When Ba$_{3}$S$_{6}$W (space group Fm$\bar{3}$m, cubic) is calculated with rSCAN (remark: doubtful: it includes the strain energy of another functional's geometry), the E$_{f}$ is -1.47 eV per atom. When Au$_{2}$CuPt$_{3}$Sn$_{6}$ (space group P$\bar{3}$m1, trigonal) is calculated with PBE, the E$_{f}$ is -0.35 eV per atom. We ran LAK on Ag$_{4}$CSSr (space group P$\bar{6}$m2, hexagonal) (remark: doubtful: it includes the strain energy of another functional's geometry) and found that its E$_{f}$ is 0.47 eV per atom. We ran LAK on MoSi$_{8}$TiZr$_{2}$ (space group Amm2, orthorhombic) (remark: doubtful: it includes the strain energy of another functional's geometry) and found that its E$_{f}$ is -0.35 eV per atom.